{"formula": "Mo(HF)(NH)F4* on the Mo/N-terminated β-Mo2N(001) surface", "xc": "rev-vdW-DF2", "remark": "a bond is so stretched that an adsorbate may be little more than its pieces; some starts fell apart, so it may be short-lived", "shortest adsorbate-to-substrate Mo–N bond distance [Å]": 2.09, "shortest Mo_ads–Mo_surf distance [Å]": 2.88, "shortest adsorbate-to-substrate F–Mo bond distance [Å]": 2.07, "shortest adsorbate-to-substrate N–Mo bond distance [Å]": 2.09, "internal F-H bond length of the adsorbate [Å]": 0.96, "longest Mo–F bond in the adsorbed species [Å]": 2.13}
{"formula": "MoCl5 molecule adsorbed on an amorphous Si2N2O surface bearing 1.7 NH2, 3.4 OH and 3.4 NH per square nanometer", "case": "molecular adsorption, coverage 0.85 nm⁻²", "xc": "r2SCAN+rVV10", "remark": "one small patch, and a learned potential made the glass; the surface is metastable, as it has a lower form; a bond of the surface opens", "shortest Mo(adsorbate)-N(surface) bond length [Å]": 1.91, "d_min(H···Cl) for N-H···Cl hydrogen bonds donated by the surface [Å]": 2.00, "largest change in Mo-Cl bond length on adsorption [Å]": 0.284}